DFT results

1. monoclinic C₁₀H₁₀Br₂N₂Pd (C2/m): HSE06 hybrid DFT (remark: doubtful) directional harmonic mean hole mass ⟨1/m_h*⟩⁻¹ 4.266 m0
2. BaSn2Te3 (P-3m1), P3m1 order with 33% unlike pairs: GLLB-SC directional harmonic mean hole mass ⟨1/m_h*⟩⁻¹ 0.238 m0
3. cubic LiLuRhSb (F4̄3m): DFT (PBEsol) directional harmonic mean hole mass ⟨1/m_h*⟩⁻¹ 0.275 m0, Hill shear modulus 58.48 GPa, isotropic Young's modulus in the Voigt–Reuss–Hill (VRH) scheme 149.6 GPa, C11 164.1 GPa, C12 86.77 GPa
4. Mg2HgZnS4 (P3m1): PBEsol+D3(BJ) directional harmonic mean hole mass ⟨1/m_h*⟩⁻¹ 0.404 m0
5. monoclinic Sc₅GaN₆ (C2/m), +2% biaxial strain in the (001) plane: SCAN directional harmonic mean hole mass ⟨1/m_h*⟩⁻¹ 0.418 m0
6. BaSiAs2O8 (C2/m): r2SCAN meta-GGA (remark: doubtful) directional harmonic mean hole mass ⟨1/m_h*⟩⁻¹ 2.277 m0
7. orthorhombic Ga₄AlP₂As₃ (Imm2): r2SCAN meta-GGA directional harmonic mean hole mass ⟨1/m_h*⟩⁻¹ 0.211 m0, median energy of optical excitations 4.674 eV
8. trigonal Mg₅HgS₄Se₂ (P3m1), -4.5% biaxial strain in the (11-20) plane, other dimensions held: DFT (PBEsol) directional harmonic mean hole mass ⟨1/m_h*⟩⁻¹ 0.581 m0, median energy of optical excitations 6.246 eV, E_strain 38.65 meV per atom, mean in-plane normal stress in the tension-positive convention -5.858 GPa
9. beta-cristobalite SiO₂ (I4̄2d), -1.2% biaxial strain in the (100) plane: SCAN+rVV10 directional harmonic mean hole mass ⟨1/m_h*⟩⁻¹ 4.339 m0, E_strain 1.725 meV per atom, mean in-plane normal stress in the tension-positive convention -1.196 GPa
10. ZrTeFI (R3m): HLE17 directional harmonic mean hole mass ⟨1/m_h*⟩⁻¹ 1.154 m0
11. monoclinic Al₂SeS (Cm): SCAN directional harmonic mean hole mass ⟨1/m_h*⟩⁻¹ 0.509 m0
12. PdTe2Br6 (P-1): rVV10 directional harmonic mean hole mass ⟨1/m_h*⟩⁻¹ 1.463 m0